Computed values

## BaZrIr6Si4 in P6/mmm
DFT (LDA) results
density of states within about 0.4 eV of the Fermi level: 0.392 states/eV per atom

## Ta7Co6 mu phase
DFT-PBE results
density of states within about 0.4 eV of the Fermi level: 1.068 states/eV per atom